Simulation summary

## acetic acid adsorbed on fluorinated β-Ga2O3(010), with 2.9 terminal F and 8.7 bridging F per nm², 0.73 intact molecules per nm²
r²SCAN+rVV10 results
remark: the surface is metastable, as it has a lower form
d_min(O_ads-Ga_surf): 1.97 angstrom
smallest H-acceptor separation among adsorbate-donated O-H···F hydrogen bonds: 1.63 angstrom
largest change in C-O bond length on adsorption: -0.060 angstrom
largest change in O-H bond length on adsorption: 0.026 angstrom
maximum change in C–C bond length upon adsorption: -0.015 angstrom

## H2O on clean GaAs(110), 0.74 intact molecules per nm²
r²SCAN+rVV10 results
d_min(O_ads-Ga_surf): 2.13 angstrom
largest change in O-H bond length on adsorption: 0.018 angstrom

## acetic acid adsorbed on bare GaN(10-10), coverage 1.01 per nm², intact
r²SCAN+rVV10 results
remark: at best metastable, as a reacted form is lower in r2SCAN+rVV10
d_min(O_ads-Ga_surf): 1.85 angstrom
d_min(C_ads-N_surf): 1.54 angstrom
smallest H-acceptor separation among adsorbate-donated O-H···N hydrogen bonds: 1.91 angstrom
largest change in C-O bond length on adsorption: 0.205 angstrom
maximum change in C–C bond length upon adsorption: 0.019 angstrom
largest change in O-H bond length on adsorption: 0.014 angstrom